Calculated properties

| compound | case | theory | remark | segregation energy from the ninth atomic layer to the top atomic layer (a covered site) (negative if favourable) [eV] |
|---|---|---|---|---|
| H-capped InP(001)-2×2 | neutral Se atom on P's site, one H per dimer, 1.39 nm² cell | RPBE//r2SCAN+rVV10 | r2SCAN+rVV10 missed its lab check; includes a rearrangement of the surface | 0.23 |